Calculated properties

one Cs atom on free-standing monolayer 1H-WS2 with O in place of one S of the upper face, where it lands from below | r2SCAN+rVV10 | q_Bader(Cs) 0.92 e | d_min(Cs–S) 3.38 Å